Calculated properties

* amorphous Si3N4 film surface with NH2 and NH site densities of 4.3 and 4.3 nm⁻², respectively, reaction [C5H7O2]* + MoO2Br2 → Br* + [C5H7O2]MoO2Br at a full inhibitor layer of acetylacetone (enol) (bound by Hacac + NH2* → C5H7O2* + NH3; 3.4 per nm²), 1.16 nm² cell, gas at 10 Pa: transition-state theory on HSE06-D3(BJ)//r2SCAN+rVV10 (remark: not checked against measurements; a higher saddle may lie on the way; its edge-sharing tetrahedra may be unusually reactive; one patch of a glass that a learned potential made; the slab has a lower form; with estimated vibrations) log10 of the site-normalized net reaction rate in s⁻¹ at 250 °C, with competing channels neglected -25.7, log10 of the site-normalized net reaction rate in s⁻¹ at 400 °C, with competing channels neglected -20.0, log10 of the site-normalized net reaction rate in s⁻¹ at 550 °C, with competing channels neglected -16.4
* a-SiO2 with an OH site density of 4.1 sites/nm², reaction O-H* + HfCl4 → O-HfCl3* + HCl at a full inhibitor layer of pivalic acid (bound by tBuCOOH + OH* → C5H9O2* + H2O; 2.8 per nm²), 1.45 nm² cell, gas at 10 Pa: transition-state theory on ωB97M-V//r2SCAN+rVV10 (remark: not checked against measurements; one patch of a glass that a learned potential made; the slab has a lower form; with estimated vibrations) log10 of the site-normalized net reaction rate in s⁻¹ at 150 °C, with competing channels neglected 4.0, log10 of the site-normalized net reaction rate in s⁻¹ at 250 °C, with competing channels neglected 4.1, log10 of the site-normalized net reaction rate in s⁻¹ at 350 °C, with competing channels neglected 3.8
* bare Ru(0001) slab, reaction Hf(NMe2)4 → Hf(NMe2)3* + NMe2* (Hf(NMe2)4 = tetrakis(dimethylamido)hafnium) at a full inhibitor layer of isopropanol (bound by iPrOH → C3H7O* + ½ H2; 3.8 per nm²), less one molecule per cell,, 1.57 nm² cell, gas at 10 Pa: transition-state theory on optB88-vdW//r2SCAN+rVV10 (remark: not checked against measurements; no saddle was found; the inhibitors move aside, over an unknown barrier; the product can fall back, so it assumes a further step that takes 1 s; the products lie above the transition state; with estimated vibrations) log10 of the site-normalized net reaction rate in s⁻¹ at 150 °C, with competing channels neglected -21.7, log10 of the site-normalized net reaction rate in s⁻¹ at 250 °C, with competing channels neglected -21.4, log10 of the site-normalized net reaction rate in s⁻¹ at 350 °C, with competing channels neglected -21.1
* a-Al2O3 with an OH site density of 7.2 sites/nm², reaction [C2H3O2]* + MoCp2H2 → H* + [C2H3O2]MoH(C5H5)2* (MoCp2H2 = bis(cyclopentadienyl)dihydridomolybdenum) at a full inhibitor layer of acetic acid (bound by AcOH + OH* → C2H3O2* + H2O; 5.4 per nm²), less one molecule per cell,, 1.11 nm² cell, gas at 10 Pa: transition-state theory on rev-vdW-DF2//r2SCAN+rVV10 (remark: not checked against measurements; from a constrained structure, not a true saddle; one patch of a glass that a learned potential made; the product can fall back, so it assumes a further step that takes 1 s; the reference layer relaxed to a lower form; the slab has a lower form; with estimated vibrations) log10 of the site-normalized net reaction rate in s⁻¹ at 150 °C, with competing channels neglected -28.6, log10 of the site-normalized net reaction rate in s⁻¹ at 250 °C, with competing channels neglected -25.8, log10 of the site-normalized net reaction rate in s⁻¹ at 350 °C, with competing channels neglected -23.9
* a-HfO2 with an OH site density of 6.7 sites/nm², reaction O-H* + Hf(OtBu)4 → O-Hf(OtBu)3* + tBuOH (Hf(OtBu)4 = tetrakis(tert-butoxo)hafnium) at a full inhibitor layer of butylphosphonic acid (bound by BuPO3H2 + OH* → PC4H10O3* + H2O; 3.3 per nm²), less one molecule per cell,, 1.19 nm² cell, gas at 10 Pa: transition-state theory on ωB97M-V//r2SCAN+rVV10 (remark: not checked against measurements; a surface atom is drawn up, over an unknown barrier; an unconfirmed saddle; crowded by its periodic images; one patch of a glass that a learned potential made; the separated products may be too high; with estimated vibrations) log10 of the site-normalized net reaction rate in s⁻¹ at 150 °C, with competing channels neglected -0.5, log10 of the site-normalized net reaction rate in s⁻¹ at 250 °C, with competing channels neglected -0.8, log10 of the site-normalized net reaction rate in s⁻¹ at 350 °C, with competing channels neglected -1.3
* bare W(110), reaction toluidine → C7H8N* + H* (by N-H scission; toluidine = p-toluidine), 1.13 nm² cell, gas at 10 Pa: transition-state theory on optB88-vdW//r2SCAN+rVV10 (remark: r2SCAN+rVV10 missed its lab check on sticking probabilities; assumes that the H is carried off; with estimated vibrations) log10 of the site-normalized net reaction rate in s⁻¹ at 150 °C, with competing channels neglected 3.5, log10 of the site-normalized net reaction rate in s⁻¹ at 250 °C, with competing channels neglected 4.3, log10 of the site-normalized net reaction rate in s⁻¹ at 350 °C, with competing channels neglected 4.3, log10 of the site-normalized net reaction rate in s⁻¹ at 450 °C, with competing channels neglected 4.3